1. ZrIrSn (space group P-62c), no spin: DFT-r2SCAN E$_f$ -0.83 eV atom⁻¹
2. Cu$_2$Mg$_3$(AsO$_4$)$_4$ (space group P1, triclinic): r2SCAN+U E$_f$ -1.64 eV atom⁻¹
3. SrB2S4 (space group P21/c): DFT-r2SCAN E$_f$ -1.10 eV atom⁻¹
4. Nb$_2$Co$_3$Ge (space group P6$_3$/mmc, hexagonal): DFT-r2SCAN E$_f$ -0.24 eV atom⁻¹